Simulation summary

Task: estimate the PET-OMat-S (machine-learned potential) result for orthorhombic MnFe6Pt (Cmmm, no. 65).
Answer: softest optical mode frequency at q = 0 (negative if unstable) 120.1 cm⁻¹

Q: What does HSE give for a 2D sheet of ordered Ge0.5Sn0.5I2?
A: The CBM depth below vacuum is 3.79 eV.

Q: What does LDA give for trigonal TaAlN2 (P-3m1, no. 164)?
A: The N(E) within ~0.2 eV of EF is 0.223 states/eV per atom and the mean Fermi speed is 5.112 10⁵ m/s.

Task: estimate the PBE+D3(BJ) result for trigonal ZrSn3S7Se (P3m1, no. 156).
Answer: atomic volume 22.8 Å3/atom